Simulation summary

A substitutional Zn impurity at the Si site in beta-Si3N4 (at the chemical-potential limit giving the lowest formation energy, Δμ(Zn) = -0.19 eV, Δμ(Si) = -1.6 eV (elemental references)) was studied in r2SCAN with HSE06 band edges (remark: an unsure finite-size correction; not checked against measurements), where its E_form at the VBM (q = -4) equals 19.87 eV.
A substitutional Br impurity at the O site in low quartz (SiO2) (at the chemical-potential limit giving the lowest formation energy, Δμ(Br) = -1.15 eV, Δμ(O) = -4.53 eV (elemental references)) was studied in r2SCAN with HSE06 band edges (remark: not converged with the cell's size; not checked against measurements), where its E_form at the VBM (q = +1) equals -2.03 eV, its E_form at the VBM (q = 0) equals 3.38 eV, its E_form at the VBM (q = -1) equals 8.87 eV and its formation energy with the Fermi level at midgap equals 1.87 eV.
Within r2SCAN with HSE06 band edges, a substitutional Fe impurity at the Mg site in MgAl2O4 spinel (at the chemical-potential limit giving the lowest formation energy, Δμ(Fe) = 0 eV, Δμ(Mg) = -3.35 eV (elemental references)) (remark: the defect may not keep this charge in a larger cell; an unsure finite-size correction; not checked against measurements) is found to have an E_form at the VBM (q = +4) of -3.39 eV and an E_form at the VBM (q = +3) of -3.85 eV.
Within r2SCAN with HSE06 band edges, a substitutional Ta impurity at the Zn site in ZnInGaO4 (#160) (at the chemical-potential limit giving the lowest formation energy, Δμ(Ta) = -3.48 eV, Δμ(Zn) = -0.21 eV (elemental references)) (remark: an unsure finite-size correction; not checked against measurements) is found to have an E_form at the VBM (q = +3) of -7.03 eV and a formation energy with the Fermi level at midgap of -2.49 eV.
Within r2SCAN with HSE06 band edges, a substitutional B impurity at the N site in sinoite (Si2ON2) (at the chemical-potential limit giving the lowest formation energy, Δμ(B) = -0.45 eV, Δμ(N) = -2.3 eV (elemental references)) (remark: an unsure finite-size correction; not checked against measurements) is found to have an E_form at the VBM (q = +4) of 1.55 eV and an E_form at the VBM (q = +3) of 1.84 eV.
Within r2SCAN with HSE06 band edges, a substitutional Ge impurity at the La site in A-La2O3 (μ_Ge = 0 eV and μ_La = 0 eV, referenced to the elements) (remark: not checked against measurements) is found to have an E_form at the VBM (q = +1) of 2.59 eV, an E_form at the VBM (q = 0) of 6.28 eV, an E_form at the VBM (q = -1) of 9.07 eV and a formation energy with the Fermi level at midgap of 5.23 eV.
Within r2SCAN with HSE06 band edges, a substitutional Li impurity at the C site in β-SiC (at the chemical-potential limit giving the lowest formation energy, Δμ(Li) = -0.42 eV, Δμ(C) = -0.59 eV (elemental references)) (remark: an unsure finite-size correction; not checked against measurements) is found to have an E_form at the VBM (q = +3) of 1.13 eV.
Within r2SCAN+rVV10 with HSE06 band edges, a substitutional Ni impurity at the Zn site in ZnTe (#216) (at the chemical-potential limit giving the lowest formation energy, Δμ(Ni) = -0.01 eV, Δμ(Zn) = -0.67 eV (elemental references)) (remark: the defect may not keep this charge in a larger cell; not checked against measurements) is found to have an E_form at the VBM (q = +1) of 0.83 eV.
H on O's site in HfO2 (Pca21) (on the 4a site with 4 Hf + 3 O neighbours at a mean 2.33 Å, in the growth that favours it most, with chemical potentials relative to the elements of -0.71 eV for H and -5.56 eV for O) was studied in r2SCAN with HSE06 band edges (remark: not checked against measurements), where its E_form at the VBM (q = +1) equals -3.45 eV, its E_form at the VBM (q = 0) equals 1.54 eV, its E_form at the VBM (q = -1) equals 6.34 eV and its formation energy with the Fermi level at midgap equals -0.40 eV.
A substitutional Ta impurity at the Mo site in 3R-MoS2 (#160) (at the chemical-potential limit giving the lowest formation energy, Δμ(Ta) = -3.19 eV, Δμ(Mo) = -2.54 eV (elemental references)) was studied in r2SCAN+rVV10 with HSE06 band edges (remark: not checked against measurements), where its E_form at the VBM (q = -1) equals 0.20 eV and its formation energy with the Fermi level at midgap equals -0.51 eV.
A substitutional P impurity at the O site in α-Ga2O3 (at the chemical-potential limit giving the lowest formation energy, Δμ(P) = -0.71 eV, Δμ(O) = -3.23 eV (elemental references)) was studied in r2SCAN with HSE06 band edges (remark: an unsure finite-size correction; not checked against measurements), where its E_form at the VBM (q = +7) equals -12.73 eV, its E_form at the VBM (q = +5) equals -9.17 eV, its E_form at the VBM (q = +4) equals -6.78 eV and its formation energy with the Fermi level at midgap equals 2.42 eV.
F on P's site in zinc-blende InP (F-43m) (in the growth that favours it most, with chemical potentials relative to the elements of -3.79 eV for F and -0.71 eV for P) was studied in r2SCAN+rVV10 with HSE06 band edges (remark: a lower state may be missing; not checked against measurements), where its E_form at the VBM (q = +2) equals 0.36 eV.
Within HSE06, a substitutional W impurity at the B site in h-BN (#194) (μi = μi(pure element) for every species) (remark: a hybrid suits this metal reservoir poorly; not checked against measurements) is found to have an E_form at the VBM (q = -2) of 17.36 eV.
Within r2SCAN+rVV10 with HSE06 band edges, an O substitutional in trigonal Te (at the chemical-potential limit giving the lowest formation energy, Δμ(O) = -1.68 eV, Δμ(Te) = 0 eV (elemental references)) (remark: an unsure finite-size correction; the defect may not keep this charge in a larger cell; not checked against measurements) is found to have an E_form at the VBM (q = +2) of 2.37 eV and an E_form at the VBM (q = +1) of 2.23 eV.
Within r2SCAN+rVV10 with HSE06 band edges, a substitutional Sn impurity at the In site in cubic InAs (#216) (at the chemical-potential limit giving the lowest formation energy, Δμ(Sn) = -0.18 eV, Δμ(In) = -0.72 eV (elemental references)) (remark: not checked against measurements) is found to have an E_form at the VBM (q = +1) of -0.52 eV and a formation energy with the Fermi level at midgap of -0.31 eV.
Ge on Li's site in ferroelectric LiNbO3 (R3c) (in the growth that favours it most, with chemical potentials relative to the elements of 0 eV for Ge and -2.43 eV for Li) was studied in r2SCAN with HSE06 band edges (remark: not checked against measurements), where its E_form at the VBM (q = +3) equals -9.98 eV, its E_form at the VBM (q = +1) equals -1.67 eV and its formation energy with the Fermi level at midgap equals -2.44 eV.
As at an interstitial site in HfZrO4 (#2) (ordered alloy, chemical potentials referenced to the elemental phases) was studied in HSE06 (remark: a lower state may be missing; an unsure finite-size correction; not checked against measurements), where its E_form at the VBM (q = +5) equals -6.68 eV.
Within r2SCAN+rVV10 with HSE06 band edges, a substitutional Be impurity at the Ge site in α-GeTe (at the chemical-potential limit giving the lowest formation energy, Δμ(Be) = -0.84 eV, Δμ(Ge) = 0 eV (elemental references)) (remark: not checked against measurements) is found to have an E_form at the VBM (q = 0) of 0.84 eV, an E_form at the VBM (q = -2) of 2.64 eV and a formation energy with the Fermi level at midgap of 0.84 eV.
A substitutional Si impurity at the B site in cubic BAs (#216) (at the chemical-potential limit giving the lowest formation energy, Δμ(Si) = -0.33 eV, Δμ(B) = -0.24 eV (elemental references)) was studied in r2SCAN with HSE06 band edges + a hydrogenic model with r2SCAN's band mass (remark: not checked against measurements), where its E_form at the VBM (q = 0) equals 2.65 eV.
Within r2SCAN with HSE06 band edges, Ru at an interstitial site in YAl3N4 (#8) (atomically ordered alloy, growth limit most favourable to defect formation, ruthenium chemical potential of 0 eV measured from the element) (remark: a lower state may be missing; not converged with the cell's size; not checked against measurements) is found to have an E_form at the VBM (q = -3) of 14.35 eV.
Within r2SCAN with HSE06 band edges, a substitutional Ti impurity at the Zn site in wurtzite ZnO (at the chemical-potential limit giving the lowest formation energy, Δμ(Ti) = -3.5 eV, Δμ(Zn) = 0 eV (elemental references)) (remark: not checked against measurements) is found to have an E_form at the VBM (q = +2) of -4.22 eV and a formation energy with the Fermi level at midgap of -1.67 eV.
Y on Si's site in zinc-blende GeSi (F-43m) (in the growth that favours it most, with chemical potentials relative to the elements of -2.07 eV for Y and 0 eV for Si) was studied in r2SCAN with HSE06 band edges (remark: not converged with the cell's size; not checked against measurements), where its E_form at the VBM (q = +1) equals 3.59 eV, its E_form at the VBM (q = 0) equals 3.89 eV, its E_form at the VBM (q = -1) equals 4.33 eV and its formation energy with the Fermi level at midgap equals 3.79 eV.
A substitutional Ti impurity at the Ge site in α-GeSe (at the chemical-potential limit giving the lowest formation energy, Δμ(Ti) = -3.03 eV, Δμ(Ge) = 0 eV (elemental references)) was studied in r2SCAN+rVV10 with HSE06 band edges (remark: not checked against measurements), where its E_form at the VBM (q = +2) equals 1.28 eV, its E_form at the VBM (q = +1) equals 1.46 eV, its E_form at the VBM (q = 0) equals 2.09 eV, its E_form at the VBM (q = -1) equals 3.26 eV, its E_form at the VBM (q = -2) equals 4.50 eV and its formation energy with the Fermi level at midgap equals 2.09 eV.
A substitutional Se impurity at the O site in MgO (#225) (at the chemical-potential limit giving the lowest formation energy, Δμ(Se) = -0.04 eV, Δμ(O) = -3.04 eV (elemental references)) was studied in r2SCAN with HSE06 band edges (remark: not checked against measurements), where its E_form at the VBM (q = +2) equals 2.62 eV, its E_form at the VBM (q = +1) equals 3.27 eV, its E_form at the VBM (q = 0) equals 4.57 eV and its formation energy with the Fermi level at midgap equals 4.57 eV.